F6MgPb in R-3, on the lattice of CdPbF6
functional: r2SCAN
static dielectric constant: 5.8